DFT results

[DFT-HSE06] ordered In0.75Al0.25As(110) surface [No. 215], InAlAs2 termination above As, from the bulk band edges: conduction band minimum below the vacuum level = 4.41 eV